MgTi2Ir2 intermetallic, (101) film, thickness t ≈ 11 Å (ordered-cell indices), Ru substitution at the outermost Ir sites by r²SCAN → density of states within about 0.2 eV of the Fermi energy 0.631 states/eV per atom
In2AlAsSb2 (Pm), neutral Sb antisite on the In site (site 4 of 4), 24-atom supercell by r²SCAN → mean outward relaxation of the nearest neighbours around the defect 0.154 Å, largest displacement magnitude among host-lattice atoms 0.425 Å
scandium gallium aluminum nitride (Sc3Ga3Al2N8) (P-4) by GW (G0W0 from r2SCAN) → computed widest gap in the density of states around E_F 4.134 eV, computed energy separation between the highest filled and lowest empty states 4.134 eV
ZrTl2Ga intermetallic (Fmmm) by GGA-PBEsol → cell volume per atom 21.3 A^3/atom
BaPt2In (R-3m), (11-20) surface, 4.6 Å film by AM05 (remark: doubtful: it includes the strain energy of another functional's geometry) → surface formation energy 0.97 J/m²
Sr2CdTeO6 (C2/m), neutral vacancy on the O sublattice (3-fold site), 30-site supercell, all Δμ = 0 relative to the elemental phases by r2SCAN+rVV10 → formation energy 3.64 eV
Ba2ScTiO6 (Fm-3m) by DFT-LDA → magnetic moment per atom 0.00 μB/atom
ε-MoO3, Gd at the Mo position, 1 of 8 replaced by r2SCAN+rVV10 → total spin moment m_s of the cell 4 μB, largest on-site spin moment 6.914 μB
MgHf3Pd4 intermetallic (P4/mmm), neutral vacancy on the Hf sublattice (site 1 of 3), 32-atom supercell by r2SCAN+rVV10 → density of states within about 0.4 eV of the Fermi energy 0.622 states/eV per atom
Cs3K3As2 (R-3m) by SevenNet-l3i5 (machine-learned potential) → heat of formation -0.18 eV/atom
Al3GaTe2Se2 (Cm) by LC-ωPBE → computed bandgap energy 6.00 eV
Mg3Zr4 (I4/mmm), (101) surface, 9.1 Å film by GGA-PBEsol → work function Φ 3.48 eV
GaAl3N2P2 (010) (Cm), 8.6-Å-thick slab by HSE → ionization potential (IP) 5.42 eV
AlB2P2As (P2_1), neutral As antisite on the P site (next to 4 B), 48-site supercell, all Δμ = 0 relative to the elemental phases by HSE (remark: doubtful: it includes the strain energy of another functional's geometry) → formation energy 0.31 eV
PtCuAl intermetallic (P-3m1) by r²SCAN → lattice parameter a 4.252 Å, c 5.223 Å
Si5GeSn4 (C2), Pb at the Si position (site 5 of 5), 1 of 15 replaced by GGA-PBEsol → substitutional energy 0.48 eV
CaBiBS4 (C2/m), sheet, 1 layer by DFT-LDA → ionization potential (IP) 6.27 eV
Co2NiAl5 intermetallic (I4mm), (100) face, 4.0-Å-thick slab by r²SCAN → computed bandgap energy 0.00 eV
CsF2 (I4/mmm), (001) surface, 14.2 Å film by r²SCAN → computed bandgap energy 0.63 eV
AgLiCdSiS4 (I-4) by GGA-PBEsol → heat of formation -0.73 eV/atom
Mg3RhGa2 intermetallic (Immm), (010) face, 8.8-Å-thick slab by GGA-PBEsol → work function Φ 4.18 eV
MgZrGa6 (P4/mmm), Hg substituting for Ga (site 2 of 2), 1 in 24 by HSE → substitutional energy 0.40 eV
NiAs-type MgTe by r²SCAN → lattice parameter a 4.205 Å, c 6.855 Å
strontium zinc fluoride (SrZn2F6) (C2/m), (010) face, 4.0-Å-thick slab by PET-MAD-S 1.6 (machine-learned potential) → surface formation energy 0.47 J/m²